Computed values

r2SCAN+rVV10 gives HfO2 in the tetragonal P42/nmc phase with 6.25% lanthanum and 6.25% niobium substitution on the cation sublattice (film constrained in plane to the (001) net of the polar phase, biaxially strained by 0%, own lowest-energy orientation, alloy modeled by one Hf28La2Nb2O64 SQS) (remark: the tetragonal cell is distorted, and is tetragonal only on average) an effective coordination of Hf atoms of 6.4, an effective coordination of Nb atoms of 4.5 and a mean bond length of niobium atoms of 1.929 angstrom.
r2SCAN+rVV10 gives antipolar o-Hf0.5Zr0.5O2 (Pbca) (film constrained in plane to the (011) net of the polar phase, biaxially strained by +1%, own lowest-energy orientation, alloy modeled by one Hf16Zr16O64 SQS) an effective coordination of Hf atoms of 6.9, a mean bond length of hafnium atoms of 2.145 angstrom, an effective coordination of Zr atoms of 6.8, a mean bond length of zirconium atoms of 2.157 angstrom, an effective coordination of O atoms of 3.5 and a mean bond length of oxygen atoms of 2.149 angstrom.
r2SCAN+rVV10 predicts that Hf0.5Zr0.5O2 in the monoclinic P21/c structure with 3.12% O-site vacancies, uncompensated (film constrained in plane to the (001) net of the polar phase, biaxially strained by -2%, own lowest-energy orientation, alloy modeled by one Hf16Zr16O62 SQS) has an effective coordination of Hf atoms of 6.7, a mean bond length of hafnium atoms of 2.110 angstrom, an effective coordination of Zr atoms of 6.2, a mean bond length of zirconium atoms of 2.119 angstrom, an effective coordination of O atoms of 3.4 and a mean bond length of oxygen atoms of 2.114 angstrom.